Calculations on a sheet of SiTe in Cmc21 (3 layers) with HSE06+D3 yield a calculated direct gap Eg,dir of 1.129 eV.
With mBEEF, we obtain for a neutral Zn-on-Pd antisite (site 1 of 2) in Pd3Zn2O8 in C2/m (26-atom cell) a total spin moment per cell of 1.988 μ_B and a highest spin moment of any atom of 0.174 μ_B.
With DFT-PBEsol, we obtain for RuCo4Si5 in P4/mmm an a of 2.842 Å, a c-axis length of 13.38 Å, a crystal density of 7.335 g/cm³, a mean nearest-neighbour distance of 2.405 Å and a shortest nearest-neighbor distance of 2.394 Å.
With PET-OMat-S (machine-learned potential), we obtain for MgCd2SSe2 in P3m1 an arithmetic mean of the Voigt and Reuss shear moduli of 32.50 GPa, an E_Hill of 83.28 GPa, an elastic stiffness constant C11 of 108.5 GPa, an elastic stiffness constant C12 of 41.69 GPa, an elastic stiffness constant C13 of 40.85 GPa and an elastic stiffness constant C33 of 107.1 GPa.
With DFT-r2SCAN, we obtain for a neutral aluminum monovacancy in Ta2Ir2AlSb in Fdd2 (24-atom cell, chemical potentials of the pure elements) a defect formation enthalpy ΔHf of 5.20 eV.
Calculations on a two-dimensional (2D) nanosheet of MnCoO4 in C2/m (2L) with DFT-r2SCAN yield a magnetization M of 0.67 μB per atom.
Calculations on cadmium at the aluminum position in In3AlAsSb3 in Pmm2 (1/4 substitution) with DFT-r2SCAN yield an a of 4.463 Å, a unit-cell edge length b of 8.971 Å, a c-axis length of 6.397 Å, an average distance from the impurity site to the 4 nearest atoms of 2.751 Å and a volumetric strain based on volume per atom of 0.871 %.
Calculations on Ti2Co (100) in I4/mcm (11.6 Å thick) with DFT-HSE06 yield a work function of 2.88 eV.